## CuPN2 in I-42d
WC results
calculated band gap: 1.8 eV

## europium hydride chloride in P4/nmm
PBE0 results
net magnetic moment: 2.3 μB/atom

## AlGaN2 in P3m1, [11-20] axis strained uniaxially by +1.2%
HSE06 results
calculated band gap: 3.7 eV

## Pb2Sn4ZnCdTe8 in Fmmm
HSE06 results
calculated band gap: 0.0 eV

## Cu2CdGeSe2Te2 in C2
MACE-MPA-0 (machine-learned potential) results
volume: 27 Å³/atom

## CrC2 in P6/mmm, on the lattice of CrB2
PBEsol results
mean distance to the nearest neighbour: 1.888 Å
mean distance from the C site to its 3 nearest neighbours: 1.708 Å

## Ir4Rh5Ni in P4/mmm, [001] axis strained uniaxially by -0.5%
r²SCAN results
lattice constant a: 2.705 Å
lattice constant c: 18.64 Å
density: 16.33 g/cm³
mean distance to the nearest neighbour: 2.656 Å
shortest distance from Ni to its first shell of neighbours: 2.563 Å
longest distance from Ni to its first shell of neighbours: 2.705 Å

## MnFe3PtNi in Pmm2, at a pressure of 2.5 GPa
PBEsol results
remark: doubtful
net magnetic moment: 0.9 μB/atom

## Fe3Pt4Cu in P4/mmm
EAM (force field) results
volume: 13 Å³/atom

## CsCl3 in R-3m
PBEsol results
elastic constant C44: -0.80 GPa

## CoPt4Ge3 in I4/mmm
SOGGA results
calculated band gap: 0.0 eV

## full-Heusler Co2FeGe
PET-OMat-S (machine-learned potential) results
volume: 12 Å³/atom

## TaSn2Pt2Se10 in P-3m1, [1-100] axis strained uniaxially by +1.6%
LDA results
density of states within about 0.4 eV of the Fermi level: 0.247 states/eV per atom

## K3MoO4 in I-43m
PBEsol results
density of states within about 0.2 eV of the Fermi level: 0.571 states/eV per atom
spin polarisation near the Fermi level: 92.53 %
largest spin moment on one atom: 0.675 μB

## GaSeBr7 in Pc, [100] axis strained uniaxially by +2%
GW (G0W0@PBEsol) results
calculated band gap: 3.7 eV

## Sc3In2N5 in Immm
r²SCAN results
volume: 12 Å³/atom

## PbSi3 in P-4m2
PBEsol results
elastic constant C33: 105.2 GPa
elastic constant C44: 46.30 GPa
Poisson's ratio (Hill average): 0.265
longitudinal speed of sound in a polycrystal: 4.840 km/s
transverse speed of sound in a polycrystal: 2.735 km/s
elastic Debye temperature: 313.4 K

## K2NiF4-type Sr2HfO4
SevenNet-0 (machine-learned potential) results
volume: 16 Å³/atom

## MoCoSi4 in R-3m
MACE-MPA-0 (machine-learned potential) results
volume: 14 Å³/atom

## UNiGa in P-62m
SevenNet-l3i5 (machine-learned potential) results
elastic constant C44: 43.55 GPa
Poisson's ratio (Hill average): 0.383
longitudinal speed of sound in a polycrystal: 3.464 km/s
transverse speed of sound in a polycrystal: 1.508 km/s
elastic Debye temperature: 197.0 K
expt.: Debye temperature 290 K (single crystal, calorimetric, specific heat)

## platinum diarsenide in Pa-3
PBEsol results
calculated band gap: 0.2 eV
expt.: band gap 0.5 eV (ceramic, thermal gap, approximate, resistivity vs temperature)

## MgAu2F12 in P-4m2, at 1.5 GPa
r²SCAN+D3(BJ) results
calculated band gap: 1.7 eV

## Ru6Cu2IrCo6 in Cm, [001] axis strained uniaxially by -0.8%
r²SCAN results
remark: not the ground state
density of states within about 0.4 eV of the Fermi level: 1.000 states/eV per atom
spin polarisation near the Fermi level: -10.00 %
largest spin moment on one atom: 2.050 μB
energy relative to the unstrained cell: 0.931 meV/atom
uniaxial stress, positive in tension: -2.858 GPa

## tungsten diboride in R-3m
BEEF-vdW results
elastic constant C33: 897.1 GPa
elastic constant C44: 284.5 GPa
Poisson's ratio (Hill average): 0.184
longitudinal speed of sound in a polycrystal: 7.356 km/s
transverse speed of sound in a polycrystal: 4.575 km/s
elastic Debye temperature: 705.6 K